PBE0@PBE predicts that the (11-20) surface of PbCdSSe (R3m) (10.6 Å film) has a calculated smallest direct gap of 3.203 eV.